Computed values

* Na2CaP4O12 (space group P4/nbm): r²SCAN density 2.90 g/cm³, energy above competing phases -5 meV/atom, cohesive energy 5.30 eV/atom
* Bi1 Nb2 Ta7 (space group C2/m): r2SCAN+rVV10 net moment 0.00 μB/atom
* Al1 H4 I1 Sr1 (space group P-1): r²SCAN energy of formation -0.61 eV/atom
* Ba2 O3 Pd1 (space group Immm): G₀W₀@r2SCAN least direct gap by G0W0 from r2SCAN 2.24 eV, excess of the least direct gap over the band gap by G0W0 from r2SCAN 0.48 eV